Crystal & Space group & Case & Functional & Remark & Result \\
\hline
Si–N bond scission by H3PO4 in water for the SiH3–NHSiH3 cluster model of H-rich SiN_x or polysilazane & - & 3 more waters included explicitly, 1 mol dm⁻³ etchant, proceeds directly with no adduct & ωB97M-V/SMD//B3LYP-D4 & this method missed its lab check; ωB97M-V's Si-N barriers are far below those from measured etch rates & gas-phase electronic contribution to ΔG‡ at 25 °C -79.7 kJ/mol; continuum solvation contribution to the Gibbs energy of activation at 25 °C 61.5 kJ/mol; ΔZPVE term in ΔG‡ (25 °C) 16.2 kJ/mol; finite-temperature enthalpy correction to the Gibbs free energy barrier (without ZPVE) at 25 °C -4.5 kJ/mol; −TΔ‡S (25 °C) 61.6 kJ/mol \\
a shorted capacitor of tetragonal (P4mm) KNbO3 (001) between Pd(001) electrodes & - & 16 cation planes thick, ending in NbO2 below and KO above, fcc Pd strained to fit the film, abrupt single-domain model, polarized toward the top interface, reached by spontaneous reversal from the opposite polarity, at the interface that the polarization points toward & r2SCAN+rVV10 & not checked against measurements & surface density of contacts between the film's O and the electrode's Pd 6.3 per nm²; minimum O(film)–Pd(electrode) interatomic distance d_min 2.30 Å; average contact length d_avg from oxygen in the film to palladium in the electrode 2.30 Å; surface density of contacts between the film's K and the electrode's Pd 31.7 per nm²; minimum K(film)–Pd(electrode) interatomic distance d_min 2.76 Å; average contact length d_avg from potassium in the film to palladium in the electrode 3.49 Å \\
MFM capacitor at V = 0 (film: Pca21 HfO2 (111), both electrodes: Ru (0001)) & - & 6 cation planes thick, hcp Ru strained to fit the film, abrupt single-domain model, polarization counted from cubic fluorite, polarized from bottom to top, with one O vacancy just above cation plane 1 from the bottom (by its place in the cubic fluorite), on a site that is fourfold in the bulk, one per 45 Å², neutral cell, planes counted from the interface that the polarization points away from & r2SCAN+rVV10 & not checked against measurements & mean net Bader charge on the cations of cation layer 1 2.48 e; mean net Bader charge on the cations of cation layer 2 2.65 e; mean net Bader charge on the cations of cation layer 3 2.66 e; mean net Bader charge on the cations of cation layer 4 2.66 e; mean net Bader charge on the cations of cation layer 5 2.66 e; mean net Bader charge on the cations of cation layer 6 2.51 e \\
gaseous NMe2 & - & name: dimethylaminyl radical & ωB97X-D3(BJ) & - & net Hirshfeld charge on each CH3 fragment 0.08 e; Hirshfeld charge of the nitrogen atom -0.16 e; net spin population on each CH3 unit in the Hirshfeld (stockholder) scheme 0.12; Hirshfeld atomic spin population of nitrogen 0.75 \\
Sr2Rh5B4 & Fmmm, orthorhombic & relaxed using the r2SCAN functional, a the shortest axis and c the longest & DFT (PBEsol) & - & ballistic conductance per unit area across the (111) plane 0.402 ×10¹⁵ S/m² \\
Ru on free-standing pristine 1L 1H-MoS2 under +6% biaxial strain (tensile) & - & - & rev-vdW-DF2 on r2SCAN+rVV10 geometries & not checked against measurements; may not be converged; assumes that the spin changes freely & through-sheet diffusion barrier from the deepest site 1.36 eV \\
one hafnium atom incorporated on the molybdenum sublattice of Mo3Si at 4.1 Å below the silicon-terminated (110) face & - & - & RPBE on rescaled rev-vdW-DF2 geometries & the same calculation in rev-vdW-DF2 missed its lab check on pure metals & formation energy of substitutional Hf on the Mo site (referenced to the elemental solids) -0.04 eV \\
NH3 adsorbed on Ru(0001) precovered with 1.3 dmbd per nm² & - & 1.59 nm² cell, dmbd: 2,3-dimethylbutadiene & rev-vdW-DF2 & - & minimum adsorbate–surface N–Ru distance 2.20 Å; adsorbate N–H bond length 1.02 Å \\
Si0.5Ge0.5(100)-(2×1) slab with one H adsorbed on each atom of the surface dimers & - & reaction Ge-H* + AsH3 → Ge-AsH2* + H2, lateral cell area: 1.22 nm² & ωB97M-V//r2SCAN+rVV10 & r2SCAN+rVV10 missed its lab check on barriers; one random arrangement of the alloy & E_a from the adsorbed state 2.41 eV; saddle-point energy relative to the isolated reactants 2.11 eV \\
amorphous In-Zn-O with In:Zn = 1:3 & - & O atom (bonded to 2 In and 2 Zn; 2.34 Å from the defect) at interstitial H (charge -1; as H on metal; nearest metals Zn at 1.6 Å, Zn at 1.7 Å, In at 2.7 Å, Zn at 2.7 Å and In at 2.8 Å) & r2SCAN meta-GGA & not checked against measurements; a learned potential made the glass; usually not the lowest form at this charge; without the cell's charged background, about 0.2 eV higher per unit of positive charge; with the core hole its sign may differ & ΔE_B(O 1s, initial state) with respect to the pristine-film O average 0.13 eV; initial-state ΔBE(O 1s) vs. the same atom without the defect -0.35 eV \\
amorphous phase of In-Ga-Zn-O with 1:3:2 cation stoichiometry & - & Ga atom (bonded to 4 O; 3.96 Å from the defect) at an O vacancy holding two H (charge 0; as two H on metals; the missing O was bonded to 2 Ga and 1 Zn; nearest metals Ga at 1.7 Å, Zn at 2.0 Å, Ga at 2.0 Å, Ga at 3.1 Å and In at 3.4 Å) & LAK on r2SCAN geometries & such values missed their lab check; a learned potential made the glass & gallium-71 quadrupolar coupling C_Q 18.1 MHz \\
amorphous InGaZnO4 generated with a cooling rate of 270 K/ps & - & Ga atom (bonded to 5 O at 1.82 to 2.15 Å), pristine, quenched model 6 & r2SCAN meta-GGA & such values missed their lab check; a learned potential made the glass & gallium-71 quadrupolar coupling C_Q -17.4 MHz; η_Q 0.61 \\